Q: What does r2SCAN give for an O atom (bonded to 3 In and 1 Ga; 2.73 Å from the defect) (the higher in coupling of 2 such) at an O vacancy (charge +2; the missing O was bonded to 4 In; nearest metals In at 2.2 Å, In at 2.6 Å, In at 2.7 Å, In at 3.1 Å and In at 3.6 Å) in a-In–Ga–Zn–O with cation ratio In:Ga:Zn = 3:1:1 (remark: such values missed their lab check; a learned potential made the glass)?
A: The ¹⁷O quadrupolar coupling constant C_Q is -2.72 MHz and the asymmetry parameter η of the electric field gradient tensor is 0.34.

Q: What does transition-state theory on r²SCAN+rVV10 give for the reaction Nb-O + CH3OH → Nb-OCH3 + H-O of one molecule with one Nb-O bond in glassy Nb2O5 (breaking one 3.39 Å bond, chosen for its low saddle-point energy, between an attacked Nb with 5 O ligands and a leaving O linking 2 Nb at 113° and 134° to the bond) (remark: not checked against measurements; a learned potential made the glass; other bonds change too; may be several orders of magnitude too high; the search is unsure in glasses with a metal; rough, as the saddle's unstable mode wasn't resolved; the attacked bond doesn't fully break; no tunnelling or back reaction)?
A: The log10 of the first-order rate constant in s⁻¹ at 25 °C for a molecule adjacent to the bond is 9.2.